Calculated properties

Crystal	Symmetry	Method	Mean electron effective mass [m_e]
ordered AgGa0.5Al0.5S2	No. 82	DFT-PBEsol	0.18